Relaxed structures from a DFT study of S on Ge's site at the perfect screw dislocation in Ge (Fd-3m)

They can include metastable forms and reference structures, such as a clean host or a free molecule. Learned potentials proposed many of the starting structures, and made any amorphous part.

The defect in the dipole's cell (Ge575S, charge +1, net moment 1 μB), relaxed in r2SCAN:
576
Lattice="21.2816 -19.7002 2.0054 20.7081 19.7002 -2.014 0 0 16.0607" pbc="T T T"
Ge 30.168 10.252 -0.992
Ge 27.835 9.479 -0.759
Ge 13.866 6.903 -0.659
Ge 13.87 9.362 -0.726
Ge 16.187 10.204 -0.585
Ge 23.173 10.285 -0.56
Ge 16.187 12.665 -0.557
Ge 25.486 13.591 -0.603
Ge 18.552 6.137 -0.486
Ge 25.519 6.193 -0.545
Ge 20.866 6.982 -0.471
Ge 20.856 9.441 -0.52
Ge 23.167 12.747 -0.514
Ge 18.502 13.503 -0.477
Ge 18.586 3.68 -0.338
Ge 18.482 15.961 -0.347
Ge 20.787 16.819 -0.322
Ge 20.725 19.274 -0.07
Ge 14.191 -0.475 0.049
Ge 16.448 0.379 -0.031
Ge 40.824 0.399 -0.015
Ge 5.842 0.473 0.082
S 34.033 2.572 0.261
Ge 36.199 3.605 0.256
Ge 25.755 -3.664 0.412
Ge 14.116 -2.939 0.373
Ge 30.089 0.548 0.354
Ge 5.716 2.921 0.369
Ge 28.076 -2.818 0.561
Ge 8.049 3.671 0.627
Ge 11.825 -6.296 0.749
Ge 11.836 -3.876 0.668
Ge 8.047 6.151 0.73
Ge 30.46 -6.967 0.869
Ge 31.34 6.98 0.919
Ge 10.359 9.422 1.008
Ge 31.352 9.441 0.963
Ge 9.471 -6.986 1.089
Ge 10.361 6.953 1.089
Ge 32.773 -6.165 1.221
Ge 28.986 6.283 1.247
Ge 12.695 10.196 1.232
Ge 32.767 -3.681 1.326
Ge 26.673 10.291 1.297
Ge 7.066 -2.774 1.438
Ge 12.754 2.797 1.405
Ge 28.962 3.866 1.36
Ge 15.05 6.106 1.398
Ge 17.362 9.4 1.439
Ge 24.348 9.471 1.431
Ge 26.673 12.759 1.351
Ge 15.007 13.494 1.428
Ge 22.039 6.166 1.545
Ge 17.37 6.941 1.494
Ge 24.353 7.012 1.471
Ge 19.679 10.241 1.486
Ge 19.67 12.699 1.525
Ge 21.983 13.544 1.517
Ge 4.751 -3.641 1.56
Ge 35.096 -2.925 1.551
Ge 26.687 2.915 1.611
Ge 15.072 3.644 1.552
Ge 10.756 -0.569 1.672
Ge 19.759 2.855 1.706
Ge 22.064 3.706 1.687
Ge 21.953 16.001 1.656
Ge 34.998 -0.463 1.865
Ge 26.634 0.452 1.925
Ge 17.541 -0.455 2.037
Ge 24.374 -0.403 2.001
Ge 2.297 0.437 1.979
Ge 12.973 0.369 1.964
Ge 19.842 0.401 1.985
Ge 37.323 0.362 1.959
Ge 6.977 -0.34 2.112
Ge 20.049 -16.847 2.254
Ge 22.353 -15.985 2.287
Ge 22.234 -3.705 2.304
Ge 17.595 -2.912 2.278
Ge 24.541 -2.849 2.35
Ge 37.224 2.803 2.321
Ge 22.323 -13.527 2.427
Ge 19.949 -7.01 2.438
Ge 22.266 -6.163 2.448
Ge 15.287 -3.756 2.383
Ge 4.546 3.74 2.383
Ge 17.648 -12.794 2.47
Ge 24.638 -12.686 2.507
Ge 17.635 -10.32 2.525
Ge 24.634 -10.225 2.542
Ge 19.959 -9.473 2.481
Ge 15.3 -6.213 2.522
Ge 15.299 -13.616 2.557
Ge 26.954 -6.923 2.621
Ge 10.626 -2.893 2.614
Ge 12.979 -9.494 2.739
Ge 26.951 -9.381 2.685
Ge 12.987 -7.044 2.743
Ge 29.304 -3.652 2.698
Ge 29.291 -6.127 2.815
Ge 9.203 3.007 2.761
Ge 32.306 3.814 2.891
Ge 32.486 6.224 2.912
Ge 9.107 0.597 3.045
Ge 30.081 0.629 2.995
Ge 30.167 10.274 3.034
Ge 33.977 -7.049 3.227
Ge 8.297 -6.129 3.168
Ge 11.55 6.114 3.169
Ge 8.316 -3.654 3.283
Ge 11.555 3.643 3.315
Ge 27.83 7.031 3.314
Ge 13.863 9.4 3.294
Ge 27.836 9.489 3.29
Ge 31.612 -2.885 3.356
Ge 30.057 3.041 3.36
Ge 13.873 6.933 3.363
Ge 16.187 10.217 3.425
Ge 16.179 12.679 3.45
Ge 25.484 13.577 3.399
Ge 18.546 6.127 3.526
Ge 25.513 6.201 3.48
Ge 20.861 6.974 3.54
Ge 20.854 9.432 3.491
Ge 23.171 10.276 3.453
Ge 23.166 12.735 3.496
Ge 18.496 13.513 3.537
Ge 36.277 -3.741 3.565
Ge 3.548 -2.839 3.628
Ge 16.264 2.817 3.619
Ge 25.526 3.743 3.616
Ge 38.591 -2.916 3.677
Ge 23.225 2.89 3.72
Ge 18.576 3.668 3.673
Ge 18.474 15.973 3.668
Ge 20.78 16.823 3.696
Ge 38.546 -0.46 3.92
Ge 27.955 -0.342 3.887
Ge 3.384 -0.395 3.976
Ge 21.003 -0.425 4.024
Ge 16.31 0.37 3.99
Ge 23.285 0.435 3.997
Ge 33.939 0.395 3.981
Ge 40.843 0.399 3.972
Ge 20.701 19.277 3.972
Ge 13.991 -0.491 4.099
Ge 5.641 0.458 4.062
Ge 23.524 -16.81 4.267
Ge 18.843 -16.03 4.282
Ge 18.763 -3.734 4.302
Ge 21.069 -2.88 4.28
Ge 31.74 -0.565 4.315
Ge 21.15 -12.724 4.444
Ge 18.788 -6.193 4.439
Ge 25.738 -3.645 4.426
Ge 14.113 -2.939 4.388
Ge 5.715 2.921 4.385
Ge 36.038 3.653 4.394
Ge 18.831 -13.572 4.457
Ge 25.808 -13.503 4.517
Ge 21.138 -10.263 4.491
Ge 23.458 -9.42 4.534
Ge 16.474 -7.032 4.516
Ge 23.45 -6.958 4.483
Ge 28.053 -2.778 4.547
Ge 14.139 -12.792 4.643
Ge 16.475 -9.493 4.55
Ge 25.77 -6.112 4.581
Ge 11.78 -3.687 4.645
Ge 33.719 2.817 4.553
Ge 28.129 -12.688 4.693
Ge 14.159 -10.332 4.692
Ge 28.128 -10.231 4.708
Ge 7.994 3.859 4.682
Ge 11.779 -6.166 4.751
Ge 8.002 6.278 4.761
Ge 30.464 -6.987 4.89
Ge 30.457 -9.448 4.964
Ge 31.307 7.027 4.973
Ge 10.364 9.427 5.024
Ge 31.334 9.476 5.007
Ge 9.463 -6.961 5.117
Ge 10.357 6.966 5.098
Ge 32.818 -6.295 5.221
Ge 32.826 -3.874 5.296
Ge 29.006 6.177 5.289
Ge 12.692 10.21 5.278
Ge 26.652 10.321 5.316
Ge 7.077 -2.817 5.419
Ge 15.05 6.09 5.411
Ge 17.363 9.397 5.448
Ge 24.34 9.473 5.45
Ge 26.655 12.775 5.374
Ge 12.768 2.759 5.452
Ge 28.936 3.703 5.456
Ge 17.371 6.935 5.508
Ge 24.341 7.014 5.491
Ge 19.683 10.238 5.497
Ge 19.676 12.698 5.532
Ge 15.014 13.483 5.455
Ge 21.993 13.546 5.527
Ge 4.759 -3.663 5.56
Ge 35.103 -2.931 5.575
Ge 15.084 3.623 5.572
Ge 22.029 6.17 5.561
Ge 9.076 0.55 5.685
Ge 19.75 2.857 5.72
Ge 26.64 2.92 5.662
Ge 22.054 3.712 5.703
Ge 21.967 16.006 5.662
Ge 35.183 -0.465 5.881
Ge 26.814 0.472 5.913
Ge 17.536 -0.458 6.003
Ge 6.861 -0.389 5.974
Ge 24.501 -0.395 6.014
Ge 2.293 0.434 6.045
Ge 19.819 0.401 5.974
Ge 37.444 0.375 5.98
Ge 12.857 0.324 6.129
Ge 20.032 -16.849 6.257
Ge 22.343 -15.996 6.289
Ge 22.243 -3.693 6.325
Ge 17.588 -2.912 6.284
Ge 37.269 2.818 6.317
Ge 22.325 -13.537 6.439
Ge 15.284 -3.761 6.401
Ge 24.554 -2.841 6.378
Ge 4.539 3.739 6.391
Ge 17.657 -12.755 6.489
Ge 24.641 -12.694 6.521
Ge 17.649 -10.295 6.542
Ge 19.967 -9.455 6.499
Ge 19.958 -6.996 6.457
Ge 15.301 -6.218 6.529
Ge 22.274 -6.152 6.467
Ge 15.338 -13.59 6.596
Ge 24.631 -10.235 6.556
Ge 26.947 -6.954 6.627
Ge 9.205 2.873 6.626
Ge 12.972 -9.492 6.726
Ge 26.957 -9.42 6.691
Ge 12.978 -7.032 6.707
Ge 29.266 -3.664 6.679
Ge 32.482 3.649 6.719
Ge 29.27 -6.135 6.82
Ge 10.628 -3.021 6.779
Ge 31.718 -0.614 6.947
Ge 32.516 6.123 6.859
Ge 10.728 -0.612 7.062
Ge 30.154 10.283 7.067
Ge 8.276 -6.123 7.198
Ge 31.618 -3.025 7.222
Ge 11.529 6.108 7.176
Ge 33.975 -7.032 7.292
Ge 8.277 -3.655 7.334
Ge 11.514 3.634 7.297
Ge 27.812 7.049 7.291
Ge 13.871 9.361 7.302
Ge 27.824 9.497 7.282
Ge 30.179 2.887 7.414
Ge 13.867 6.903 7.37
Ge 16.19 10.2 7.439
Ge 25.487 13.591 7.43
Ge 18.554 6.138 7.546
Ge 25.506 6.2 7.494
Ge 20.857 9.441 7.512
Ge 23.174 10.285 7.474
Ge 16.192 12.658 7.461
Ge 23.167 12.746 7.518
Ge 18.506 13.5 7.547
Ge 36.281 -3.759 7.573
Ge 3.572 -2.843 7.631
Ge 16.285 2.826 7.649
Ge 20.868 6.981 7.563
Ge 38.586 -2.915 7.701
Ge 23.203 2.89 7.741
Ge 18.591 3.681 7.698
Ge 25.497 3.745 7.66
Ge 18.488 15.958 7.671
Ge 20.792 16.817 7.703
Ge 33.855 0.326 7.842
Ge 20.735 19.272 7.948
Ge 38.54 -0.461 7.973
Ge 3.529 -0.394 7.995
Ge 20.976 -0.424 8.016
Ge 27.844 -0.39 8.039
Ge 16.451 0.379 8
Ge 23.275 0.433 7.968
Ge 40.82 0.402 8.013
Ge 14.193 -0.474 8.08
Ge 5.846 0.469 8.109
Ge 23.511 -16.808 8.285
Ge 18.866 -16.021 8.303
Ge 18.754 -3.728 8.315
Ge 21.06 -2.878 8.292
Ge 30.06 0.554 8.319
Ge 25.747 -3.667 8.443
Ge 14.118 -2.938 8.404
Ge 5.718 2.919 8.394
Ge 36.071 3.626 8.391
Ge 18.841 -13.565 8.464
Ge 25.81 -13.503 8.54
Ge 21.154 -12.721 8.455
Ge 21.142 -10.263 8.503
Ge 23.46 -9.421 8.547
Ge 16.465 -7.03 8.534
Ge 23.45 -6.963 8.498
Ge 18.781 -6.187 8.453
Ge 33.759 2.753 8.543
Ge 14.141 -12.772 8.646
Ge 16.472 -9.489 8.567
Ge 25.77 -6.128 8.593
Ge 28.065 -2.819 8.588
Ge 14.144 -10.304 8.708
Ge 11.838 -3.874 8.7
Ge 8.05 3.67 8.654
Ge 28.123 -12.667 8.759
Ge 28.124 -10.214 8.753
Ge 11.825 -6.294 8.782
Ge 8.046 6.149 8.76
Ge 30.46 -6.974 8.898
Ge 31.345 6.973 8.943
Ge 30.461 -9.441 8.979
Ge 10.359 9.418 9.038
Ge 31.357 9.435 9.002
Ge 9.466 -6.964 9.136
Ge 10.36 6.951 9.12
Ge 32.775 -6.175 9.251
Ge 32.776 -3.696 9.348
Ge 28.991 6.284 9.272
Ge 12.695 10.19 9.263
Ge 26.67 10.296 9.34
Ge 12.754 2.797 9.435
Ge 28.983 3.866 9.37
Ge 15.05 6.107 9.429
Ge 26.671 12.764 9.39
Ge 7.067 -2.778 9.472
Ge 17.37 6.942 9.525
Ge 24.352 7.014 9.513
Ge 17.361 9.401 9.469
Ge 24.346 9.474 9.469
Ge 19.678 10.241 9.516
Ge 15.02 13.463 9.456
Ge 21.982 13.544 9.548
Ge 4.751 -3.641 9.592
Ge 35.112 -2.952 9.587
Ge 26.705 2.921 9.646
Ge 15.071 3.645 9.583
Ge 22.039 6.167 9.583
Ge 19.67 12.699 9.554
Ge 10.756 -0.568 9.704
Ge 19.759 2.857 9.748
Ge 22.064 3.708 9.738
Ge 21.953 16.001 9.685
Ge 35.004 -0.505 9.853
Ge 24.373 -0.399 10.034
Ge 2.305 0.437 10.003
Ge 12.973 0.369 9.995
Ge 19.843 0.402 10.021
Ge 37.317 0.366 9.983
Ge 26.63 0.456 9.956
Ge 17.542 -0.454 10.07
Ge 6.978 -0.342 10.143
Ge 20.044 -16.843 10.275
Ge 22.349 -15.984 10.31
Ge 22.235 -3.7 10.336
Ge 17.596 -2.912 10.31
Ge 37.274 2.816 10.33
Ge 15.288 -3.756 10.414
Ge 24.541 -2.845 10.381
Ge 4.552 3.741 10.407
Ge 22.323 -13.526 10.455
Ge 17.658 -12.764 10.498
Ge 24.637 -12.686 10.536
Ge 19.966 -9.461 10.511
Ge 19.955 -7.001 10.468
Ge 22.269 -6.157 10.479
Ge 15.337 -13.608 10.591
Ge 17.648 -10.303 10.555
Ge 24.633 -10.225 10.572
Ge 26.954 -6.924 10.65
Ge 15.301 -6.213 10.553
Ge 10.626 -2.893 10.646
Ge 26.95 -9.382 10.714
Ge 29.306 -3.658 10.721
Ge 32.544 3.635 10.692
Ge 12.983 -9.497 10.77
Ge 12.988 -7.046 10.775
Ge 29.292 -6.131 10.842
Ge 9.201 3.006 10.79
Ge 32.55 6.102 10.86
Ge 30.09 0.599 10.954
Ge 9.106 0.597 11.077
Ge 30.182 10.245 11.079
Ge 8.296 -6.126 11.216
Ge 11.548 6.113 11.2
Ge 33.981 -7.056 11.257
Ge 8.315 -3.651 11.324
Ge 30.205 3.002 11.282
Ge 11.553 3.642 11.345
Ge 27.849 7.018 11.349
Ge 13.863 9.398 11.326
Ge 27.845 9.478 11.323
Ge 31.62 -2.902 11.376
Ge 13.871 6.931 11.394
Ge 25.48 13.58 11.434
Ge 25.527 6.198 11.516
Ge 20.85 9.435 11.524
Ge 16.188 10.211 11.46
Ge 23.167 10.279 11.487
Ge 16.182 12.669 11.486
Ge 23.163 12.738 11.53
Ge 36.303 -3.786 11.575
Ge 18.543 6.13 11.559
Ge 20.858 6.976 11.574
Ge 18.497 13.51 11.569
Ge 38.605 -2.928 11.699
Ge 3.547 -2.838 11.659
Ge 16.26 2.816 11.652
Ge 18.57 3.67 11.709
Ge 25.568 3.741 11.663
Ge 18.477 15.969 11.698
Ge 20.781 16.822 11.728
Ge 23.254 2.892 11.764
Ge 38.574 -0.471 11.916
Ge 27.969 -0.344 11.903
Ge 3.384 -0.394 12.006
Ge 33.98 0.339 11.981
Ge 16.309 0.37 12.022
Ge 23.294 0.437 12.034
Ge 40.865 0.395 11.991
Ge 20.705 19.275 12.001
Ge 13.99 -0.492 12.13
Ge 21.009 -0.422 12.059
Ge 5.641 0.458 12.092
Ge 23.533 -16.809 12.286
Ge 18.876 -16.027 12.319
Ge 18.765 -3.732 12.334
Ge 21.072 -2.877 12.312
Ge 31.754 -0.572 12.296
Ge 14.113 -2.941 12.419
Ge 5.714 2.921 12.415
Ge 36.096 3.646 12.398
Ge 18.839 -13.567 12.479
Ge 25.809 -13.503 12.546
Ge 21.155 -12.719 12.474
Ge 21.143 -10.259 12.52
Ge 16.476 -7.03 12.548
Ge 23.454 -6.954 12.513
Ge 18.791 -6.19 12.47
Ge 25.744 -3.641 12.454
Ge 14.166 -12.789 12.649
Ge 16.48 -9.489 12.579
Ge 23.462 -9.416 12.564
Ge 25.774 -6.108 12.61
Ge 28.061 -2.777 12.57
Ge 33.8 2.761 12.553
Ge 28.13 -12.687 12.723
Ge 14.165 -10.332 12.724
Ge 28.129 -10.23 12.738
Ge 11.779 -3.69 12.676
Ge 7.993 3.859 12.712
Ge 11.78 -6.169 12.782
Ge 8.001 6.279 12.791
Ge 30.465 -6.988 12.919
Ge 30.458 -9.449 12.994
Ge 31.379 6.899 12.971
Ge 31.37 9.386 13.025
Ge 10.356 6.967 13.129
Ge 10.363 9.428 13.056
Ge 9.47 -6.979 13.157
Ge 32.82 -6.302 13.252
Ge 32.831 -3.88 13.322
Ge 29.05 6.145 13.308
Ge 12.691 10.209 13.31
Ge 26.656 10.315 13.344
Ge 15.048 6.09 13.442
Ge 26.656 12.771 13.404
Ge 7.074 -2.813 13.453
Ge 12.763 2.759 13.483
Ge 29.106 3.669 13.451
Ge 17.367 6.936 13.542
Ge 24.346 7.012 13.52
Ge 17.361 9.398 13.485
Ge 24.341 9.471 13.479
Ge 19.679 10.24 13.531
Ge 15.014 13.475 13.492
Ge 4.756 -3.66 13.594
Ge 35.133 -3.002 13.584
Ge 15.078 3.622 13.603
Ge 22.032 6.17 13.591
Ge 19.673 12.7 13.567
Ge 21.989 13.548 13.561
Ge 9.074 0.55 13.718
Ge 19.752 2.856 13.749
Ge 26.753 2.917 13.683
Ge 22.058 3.712 13.731
Ge 21.964 16.008 13.697
Ge 35.258 -0.553 13.828
Ge 26.849 0.467 13.944
Ge 17.536 -0.459 14.034
Ge 6.858 -0.386 14.008
Ge 24.523 -0.39 14.046
Ge 37.493 0.34 13.983
Ge 19.819 0.401 14.005
Ge 2.295 0.435 14.077
Ge 12.854 0.324 14.159
Ge 20.079 -16.85 14.272
Ge 22.375 -15.991 14.316
Ge 17.587 -2.913 14.315
Ge 37.362 2.79 14.269
Ge 15.282 -3.763 14.432
Ge 22.249 -3.689 14.355
Ge 24.563 -2.837 14.408
Ge 4.544 3.741 14.425
Ge 22.332 -13.532 14.468
Ge 17.667 -12.754 14.513
Ge 19.971 -9.453 14.529
Ge 19.961 -6.994 14.487
Ge 22.278 -6.149 14.497
Ge 15.351 -13.595 14.612
Ge 24.647 -12.688 14.551
Ge 17.653 -10.294 14.571
Ge 24.636 -10.228 14.586
Ge 15.3 -6.222 14.56
Ge 26.963 -9.411 14.722
Ge 12.977 -7.038 14.738
Ge 26.956 -6.942 14.658
Ge 29.283 -3.642 14.705
Ge 9.202 2.874 14.658
Ge 32.59 3.541 14.738
Ge 12.978 -9.499 14.751
Ge 29.283 -6.12 14.849
Ge 10.627 -3.022 14.808
Ge 31.712 -0.566 14.937
Ge 32.57 6.062 14.936
Ge 10.726 -0.613 15.092
Ge 8.277 -6.126 15.226
Ge 31.647 -2.995 15.248
Ge 11.528 6.108 15.207
Ge 33.973 -7.033 15.326
Ge 11.512 3.635 15.329
Ge 27.832 7.028 15.306
Ge 8.276 -3.656 15.363
Ge 30.25 2.867 15.524
Ge 36.285 -3.768 15.615
Ge 38.589 -2.923 15.735
Ge 3.568 -2.841 15.665
Ge 16.281 2.825 15.676
Ge 25.533 3.737 15.66
Ge 33.96 0.195 15.776
Ge 23.226 2.889 15.754
Ge 38.546 -0.471 16.007
Ge 3.524 -0.392 16.03
Ge 20.981 -0.424 16.044
Ge 23.283 0.432 15.994
Ge 27.871 -0.389 16.078
Ge 23.519 -16.807 16.321
Ge 18.931 -16.019 16.317
Ge 18.756 -3.728 16.345
Ge 21.062 -2.878 16.322
Ge 18.846 -13.566 16.49
Ge 21.16 -12.719 16.487
Ge 21.145 -10.261 16.534
Ge 23.453 -6.961 16.528
Ge 18.781 -6.188 16.483
Ge 25.811 -13.501 16.572
Ge 16.475 -9.491 16.596
Ge 23.462 -9.42 16.578
Ge 16.466 -7.031 16.565
Ge 25.774 -6.125 16.624
Ge 14.156 -12.764 16.657
Ge 14.145 -10.297 16.739
Ge 28.124 -12.664 16.79
Ge 28.126 -10.21 16.784
Ge 30.462 -9.436 17.01
